Calculated properties

r2SCAN+D4 gives a neutral nitrogen-site vacancy (site 4 of 4) in Ga5AlN6 [Pmm2] (48-atom host supercell) a net spin moment of the cell of 0.996 μB and a largest spin moment on one atom of 0.043 μB.

DFT (r2SCAN) gives germanium incorporated on the gallium sublattice in Mg2GaPN4 [Pmn21] (1-in-4 replacement) a net spin moment of the cell of 1 μB and a largest spin moment on one atom of 0.166 μB.

DFT (r2SCAN) gives a neutral magnesium-on-scandium antisite (site 1 of 2) in MgSc2GeO6 [R3] (40-atom host supercell) a net spin moment of the cell of 1 μB and a largest spin moment on one atom of 0.133 μB.

hybrid DFT (HSE06) gives Lu substituting for Gd in Ca2GdO3 [C2/m] (1 in 4) a net spin moment of the cell of 7.642 μB and a largest spin moment on one atom of 7.079 μB.

MN15-L gives Te substituting for Br in CsBrF6 [R-3m] (1 in 4) a net spin moment of the cell of 1 μB and a largest spin moment on one atom of 0.303 μB.

DFT (r2SCAN) gives V substituting for Mo in CsScMo2O8 [P-3m1] (1 in 6) a net spin moment of the cell of 1 μB and a largest spin moment on one atom of 0.423 μB.

mBJ predicts that iridium incorporated on the antimony sublattice (site 1 of 2) in weberite-type Ca2Sb2O7 (1-in-8 replacement) has a net spin moment of the cell of 2 μB and a largest spin moment on one atom of 1.321 μB.

r2SCAN-L gives a neutral zinc-site vacancy (site 1 of 3) in CaZn3F8 [Cm] (36-atom host supercell) (remark: doubtful) a net spin moment of the cell of 2 μB.

OFR2 gives a neutral scandium-site vacancy (site 4 of 4) in YSc4InN6 [Pm] (24-atom host supercell) (remark: doubtful: the moment doesn't fit the electron count, so bands are partly filled on this k-mesh) a net spin moment of the cell of 1.455 μB and a largest spin moment on one atom of 0.335 μB.

DFT (PBEsol) gives a neutral cobalt-site vacancy (14-fold site) in FeCo4Ga3 [P4/mmm] (32-atom host supercell) (remark: doubtful) a net spin moment of the cell of 19.01 μB.

DFT (r2SCAN) predicts that copper incorporated on the zinc sublattice (site 4 of 5) in ordered Mg0.375Zn0.625S0.625Se0.375 [Pm] (1-in-10 replacement) (remark: doubtful: the moment doesn't fit the electron count, so bands are partly filled on this k-mesh) has a net spin moment of the cell of 0.778 μB and a largest spin moment on one atom of 0.282 μB.

DFT (r2SCAN) predicts that gallium incorporated on the palladium sublattice in CsPdCl3 [Ibam] (1-in-8 replacement) has a net spin moment of the cell of 1 μB.

DFT (LDA) gives a neutral fluorine interstitial in CsScHgF6 [P312] (27-atom host supercell) a net spin moment of the cell of 0.999 μB and a largest spin moment on one atom of 0.213 μB.

DFT (r2SCAN) gives copper incorporated on the magnesium sublattice (next to 1 S and 3 Se) in ordered Mg0.5Cd0.5S0.5Se0.5 [Cm] (1-in-8 replacement) (remark: doubtful: the moment doesn't fit the electron count, so bands are partly filled on this k-mesh) a net spin moment of the cell of 0.778 μB and a largest spin moment on one atom of 0.300 μB.

DFT (r2SCAN) gives platinum incorporated on the palladium sublattice in VPd3 [Pm-3m] (1-in-24 replacement) (remark: doubtful) a net spin moment of the cell of 10.83 μB.

DFT (LDA) predicts that Ca3Mn6S2I16 [C2/m] (close pair) has a net spin moment of the cell of 28 μB and a largest spin moment on one atom of 4.435 μB.

r2SCAN+rVV10 predicts that Ti substituting for Al (site 4 of 5) in In3Al5P8 [R3m] (1 in 20) has a net spin moment of the cell of 1 μB and a largest spin moment on one atom of 0.765 μB.

r2SCAN+D3(BJ) gives vanadium incorporated on the zirconium sublattice in ZrGeO4 [I41/a] (1-in-8 replacement) a net spin moment of the cell of 1 μB and a largest spin moment on one atom of 0.972 μB.

r2SCAN+D3(BJ) predicts that tantalum incorporated on the lanthanum sublattice in monoclinic LaNbO4 (1-in-4 replacement) has a net spin moment of the cell of 2 μB and a largest spin moment on one atom of 0.502 μB.

DFT (PBEsol) predicts that a neutral indium-on-arsenic antisite (site 1 of 4) in InGa6As7 [I-4m2] (28-atom host supercell) (remark: doubtful) has a net spin moment of the cell of 0.293 μB and a largest spin moment on one atom of 0.035 μB.

DFT (PBEsol) predicts that a neutral zinc-site vacancy (site 2 of 2) in ordered Mg0.125Cd0.125Zn0.75O [P3m1] (32-atom host supercell) (remark: doubtful: the moment doesn't fit the electron count, so bands are partly filled on this k-mesh) has a net spin moment of the cell of 1.816 μB and a largest spin moment on one atom of 0.353 μB.

PBEsol+SOC gives Gd substituting for Nb in B-Nb2O5 [C2/c] (1 in 8) a net spin moment of the cell of 4.957 μB, a largest spin moment on one atom of 6.658 μB and a largest orbital moment on one atom, in size of 0.028 μB.

r2SCAN+rVV10 predicts that germanium incorporated on the selenium sublattice in Ag3NO3Se [R3c] (1-in-4 replacement) has a net spin moment of the cell of 2 μB and a largest spin moment on one atom of 0.496 μB.

DFT (PBEsol) predicts that a neutral fluorine-site vacancy in BaMnZnF6 [P312] (27-atom host supercell) has a net spin moment of the cell of 14 μB and a largest spin moment on one atom of 4.441 μB.

DFT (r2SCAN) gives P substituting for O in rutile SnO2 [P42/mnm] (6.25% P) a net spin moment of the cell of 1 μB and a largest spin moment on one atom of 0.525 μB.

optB86b-vdW gives a neutral Zr vacancy (4-fold site) in Zr3SiO8 [I-42m] (24-atom cell) a net spin moment of the cell of 4 μB and a largest spin moment on one atom of 0.595 μB.

SOGGA predicts that germanium incorporated on the sulfur sublattice in galena (PbS) [Fm-3m] (1-in-16 replacement) (remark: doubtful) has a net spin moment of the cell of 0.253 μB and a largest spin moment on one atom of 0.050 μB.

DFT (LDA) predicts that tantalum incorporated on the hafnium sublattice in Ba2HfSe4 [P21/m] (1-in-4 replacement) has a net spin moment of the cell of 0.984 μB and a largest spin moment on one atom of 0.410 μB.

DFT (PBEsol) predicts that a neutral As vacancy (site 2 of 2) in Al2AsSb [P3m1] (32-atom cell) (remark: doubtful) has a net spin moment of the cell of 0.332 μB and a largest spin moment on one atom of 0.029 μB.

DFT (PBEsol) gives a neutral Na vacancy (site 2 of 4) in Na4TiO4 [P-1] (36-atom cell) a net spin moment of the cell of 1 μB and a largest spin moment on one atom of 0.202 μB.

mBEEF gives nitrogen incorporated on the oxygen sublattice in Ag2NiO2 [R-3m] (12.5% N doping) (remark: doubtful) a net spin moment of the cell of 2.122 μB.

optPBE-vdW predicts that nitrogen incorporated on the oxygen sublattice (next to 2 Zr) in ordered PbZr0.5Ti0.5O3 [Cm] (1-in-18 replacement) has a net spin moment of the cell of 1 μB and a largest spin moment on one atom of 0.482 μB.